compound; space group; system; theory; result
Sc4AsSb2Bi; P2/m; under biaxial strain of -1.2% in the (001) plane; LDA; density of states within about 0.2 eV of the Fermi level 0.199 states/eV per atom
V2Ga; I4/mmm; lattice parameters set to V2Al values; MS-PBEl; "density of states within about 0.2 eV of the Fermi level 0.820 states/eV per atom; mean Fermi velocity 2.955 10⁵ m/s"